crystal; space group; system; method; remark; result
MgZnO2; P4/nmm; 2 + 2 superlattice; DFT (PBEsol); -; "isotropic average of the lattice thermal conductivity tensor at 300 K 13.08 W/m-K; lattice thermal conductivity κ⊥ (normal to c) at 300 K 14.81 W/m-K; κph ∥ c at 300 K 9.621 W/m-K; mean phonon thermal conductivity κph at 300 K, excluding phonon-isotope scattering 13.31 W/m-K"
KCoSe2; R3m; -; r2SCAN meta-GGA; doubtful; hole effective mass mh* harmonically averaged over directions 7.188 mₑ
In3As2S; P-3m1; -; HSE06 hybrid DFT; -; E_form -0.27 eV per atom
RbNiAsF6; P3; -; DFT (PBEsol); -; "G_VRH 10.46 GPa; aggregate Young's modulus Y (VRH) 27.98 GPa; single-crystal elastic constant C11 56.87 GPa; single-crystal elastic constant C12 37.65 GPa; single-crystal elastic constant C13 18.08 GPa; single-crystal elastic constant C33 27.89 GPa"